bare C54-TiSi2(001), F atom (bonded to Ti; one of 2 alike) of intact adsorbed TiF4, coverage 0.64 per nm²
functional: PBEsol ΔSCF on r2SCAN+rVV10 geometries
remark: not checked against measurements; the thin slab distorts; the surface is metastable, as it has a lower form
F 1s binding energy shift relative to F bonded to Ti in gas-phase TiF$_4$ (work function of the adsorbate-free surface added): -4.96 eV

clean (10$\bar{1}$0)-oriented AlN surface, F atom (bonded to Al of the surface; the lower in binding energy of 2 such) of reacted MoF6 (split into F4Mo (on Al and N) and 2 × F (on Al)), 1.08 nm⁻² coverage
functional: PBEsol ΔSCF on r2SCAN+rVV10 geometries
remark: not checked against measurements; other products may be lower
E$_B$(F 1s) − E$_B$(F 1s, F bonded to Mo in MoF$_6$ gas): -4.58 eV